First-principles data

crystal, space group, system, theory, result
Ir₃Pt₇Ge₂, "P3m1, No. 156", -, r²SCAN+rVV10, average volume per atom 14.8 Å^3/atom
Hf₂Te₁₃, "C2/m, No. 12", -, r²SCAN+D4, G 8 GPa; Young's modulus (Y) 22 GPa
BaLaScOsSiO₃, "Pbcm, No. 57", -, r2SCAN meta-GGA, ρ 7.08 g/cm³; energy above the convex hull of competing phases 101 meV per atom; cohesive energy per atom 6.41 eV atom⁻¹; total DOS at the Fermi energy 0.21 per eV per atom
Hf2Pd5Au, P4/mmm, -, r2SCAN meta-GGA, ρ 13.90 g/cm³; energy above the convex hull of competing phases 113 meV per atom; cohesive energy per atom 5.29 eV atom⁻¹; total DOS at the Fermi energy 0.85 per eV per atom
Nb₂Al₂C, "P3̄m1, No. 164", -, r2SCAN meta-GGA, ρ 5.53 g/cm³; energy above the convex hull of competing phases 204 meV per atom; cohesive energy per atom 5.91 eV atom⁻¹; total DOS at the Fermi energy 0.66 per eV per atom
Nb2InB3, Cmmm, -, r2SCAN meta-GGA, ΔEf -0.64 eV atom⁻¹
NaBa₂La₄Zn₁₄Al₆, "I4/mmm, No. 139", -, r²SCAN+rVV10, bulk elastic modulus 39 GPa
InSn2Se2Br, P21/m, (001) surface, r²SCAN+rVV10, surface energy γ 0.25 J/m²
SrV2O5, Pmmn, (031) surface, r2SCAN meta-GGA, surface energy γ 0.99 J/m²
Ti₂TaC₂As₂(0001) surface, "P3̄m1, No. 164", -, r2SCAN meta-GGA, surface energy γ 0.13 J/m²
Sr₂SF₂(101̄2) surface, "P3̄m1, No. 164", -, band alignment in G0W0 (on r²SCAN's bands), "E_vac − E_VBM (G0W0, lowest-energy surface) 6.18 eV; one-shot GW electron affinity at the most stable facet 0.68 eV"
Sc₂ON₂H₂, "P3̄m1, No. 164", -, G0W0 from r²SCAN, "calculated direct QP gap (G₀W₀+SOC) 5.06 eV; calculated direct QP gap minus fundamental QP gap (G_0W_0, SOC included) 0.29 eV"